Computed values

LAK on r²SCAN geometries run on amorphous In-Zn oxide (In:Zn = 5:1), O atom (bonded to 4 In at 2.10 to 2.39 Å), defect-free, quenched sample 6 (remark: such values missed their lab check; a learned potential made the glass) finished: quadrupole coupling C_Q of ¹⁷O = -4.10 MHz
LAK on r²SCAN geometries run on amorphous oxide of Ga and Zn in the atomic ratio 5:1, Ga atom (bonded to 5 O; to 4 O without the defect; 3.70 Å from the defect) at an O vacancy (charge +2; the missing O was bonded to 2 Ga and 1 Zn; nearest metals Zn at 2.2 Å, Ga at 2.4 Å, Ga at 2.9 Å, Zn at 3.3 Å and Ga at 3.3 Å) (remark: such values missed their lab check; a learned potential made the glass; includes a lasting rearrangement of the glass) finished: quadrupole coupling C_Q of ⁷¹Ga = 11.5 MHz
ωB97M-V/C-PCM//B3LYP-D4 run on neutral hydrolysis in water of the Si–C linkage in SiF₃–C₆H₅ (cluster model of a low-k film as made or after plasma exposure), 3 further explicit waters, in pure water, an alternative to the lowest path found, associative path (remark: this method missed its lab check) finished: Gibbs energy barrier at 25 °C (largest rise from the reactants or any minimum reached first) = 129.7 kJ/mol
rev-vdW-DF2 on r²SCAN+rVV10 geometries run on amorphous GeO2, reaction Ge-O + CH3OH → Ge-OCH3 + H-O of one molecule with one Ge-O bond, at one 1.77 Å bond picked for a low transition state, with the attacked Ge bonded to 4 O, and the leaving O to 2 Ge at an angle of 124° to the bond (remark: the same calculation in r2SCAN+rVV10 missed its lab check on reaction energies; a learned potential made the glass) finished: reaction energy (from the free gas and the empty glass, negative if favourable) = -0.60 eV
PBE0-D3(BJ)/SMD//B3LYP-D4 run on Y–O bond-breaking reaction between HF₂⁻ and Y(OH)₂(H₂O)-OSi(OH)₃ (yttrium silicate in the cluster approximation) under aqueous conditions, 3 further explicit waters, etchant at 1 mol/L, a path on which the metal first binds the new group (remark: this method missed its lab check; the change with temperature is unreliable; the metal has fewer neighbors than in many solids, so may react far more easily than its film; the metal may hold too few waters; ωB97M-V's barriers on metals are below measured ones; forms with a further bridge, which can be much lower, were left out) finished: log10 of the Eyring rate per bond in s⁻¹ (80 °C, 1 mol/L of etchant) = 7.9
PBEsol run on polar Pca2₁ ZrO₂ containing Sc on 12.5% of cation sites together with compensating O-site vacancies on 3.12% of O sites, (001) film at +2% biaxial strain, one quasi-random Zr28Sc4O62 cell (remark: not checked against measurements) finished: mean static permittivity (at fixed strain) = 31.1, static permittivity normal to the film (at fixed strain) = 37.4, mean optical permittivity = 5.37, static permittivity along the long axis a (at fixed strain) = 23.5, static permittivity along b (at fixed strain) = 32.4, static permittivity along the polar axis c (at fixed strain) = 37.4
HSE06 run on baddeleyite-type hafnium dioxide, W_Hf-Y_Hf associate, charge 0, spin 1/2, about C1 symmetry, nucleus: Y with 7 O at 2.16 to 2.35 Å, part of the defect, 3.31 Å from the atom with the most spin (remark: hardly checked against measurements for such a metal; the isotropic part lacks core polarization) finished: isotropic ⁸⁹Y hyperfine coupling a = -4.04 MHz, axial ⁸⁹Y hyperfine coupling b (A∥ = a + 2b) = -0.33 MHz
HSE06 on r²SCAN geometries run on a-In–Ga–Zn–O with cation ratio In:Ga:Zn = 3:2:1, O atom (bonded to 2 In and 2 Zn; 3.01 Å from the defect) at interstitial H (charge -1; as a hydroxyl; nearest metals Ga at 2.5 Å, In at 2.6 Å, Zn at 2.6 Å, Zn at 3.0 Å and In at 3.1 Å) (remark: such values missed their lab check; a learned potential made the glass; it may ionize in a larger cell; metals trap two of the electrons, and in HSE06 such forms are almost never as stable as charge +1; includes a lasting rearrangement of the glass; the sign means little, as η is near 1) finished: quadrupole coupling C_Q of ¹⁷O = -2.48 MHz
r²SCAN run on BAs (F-43m) with Cd on 6.25% of the B sites (2.3×10²¹ cm⁻³), periodic array of neutral dopants, at the undoped r2SCAN lattice (remark: the same calculation in HSE06 missed its lab check) finished: change from spin-orbit coupling in the optical effective mass (undoped host with as many holes in rigid bands) = 6 %
transition-state theory on RPBE with r²SCAN+rVV10's prefactor run on single Cu adatom on the Al(111) surface whose outermost layer is one-quarter Zn (remark: not checked against measurements; the added element's arrangement is assumed; only a scale, as the barrier is under 3 kT) finished: rate per path of hopping in the easiest direction (400 °C) = 2.3e+11 s⁻¹
harmonic transition-state theory on optB88-vdW//rev-vdW-DF2 run on dissociation of Ru(cyclo[CCHCHCHCH])* into Ru* and cyclo[CCHCHCHCH]* on the Al/Ru-terminated RuAl(110) surface (remark: the same calculation in rev-vdW-DF2 missed its lab check on barriers; an adsorbate's ring lies on the surface, and has nearly left its metal; no saddle, and the path may rise further) finished: log10 of the forward rate constant in s⁻¹ (200 °C) = -3.8, log10 of the forward rate constant in s⁻¹ (300 °C) = -0.8, log10 of the forward rate constant in s⁻¹ (400 °C) = 1.3
PBEsol run on pristine α-Al₂O₃(0001), band of the symmetric N-C stretch of CH3 bonded to N (the lower in wavenumber of 2 such; one mode per cell) at the reacting site after the step SiMe2(NMe2)2 → SiMe2(NMe2)* + NMe2*, 1.4 nm² cell (remark: other bonds also changed, which the equation doesn't show; the product may have lower forms) finished: mean length of the stretching bonds = 1.485 Å